B2P2O7F2 (P-3, no. 147) was studied in r2SCAN, where its magnetic moment equals 0.0 Bohr magnetons per atom. ScNbB4 (Immm) was studied in r2SCAN, where its shear modulus G equals 248 GPa and its E-modulus equals 559 GPa.